DFT results

V–Hf pair (neutral atoms, isolated), lowest electronic state found, relative to the separate atoms / scalar-relativistic MP2 (remark: not checked against measurements) / interatomic potential energy U(r) at r = 0.8 Å 351.3 eV / interatomic potential energy U(r) at r = 0.9 Å 201.0 eV
I–Tl pair (neutral atoms, isolated), lowest electronic state found, relative to the separate atoms / scalar-relativistic MP2 (remark: not checked against measurements) / interatomic potential energy U(r) at r = 1 Å 376.6 eV / interatomic potential energy U(r) at r = 1.1 Å 241.1 eV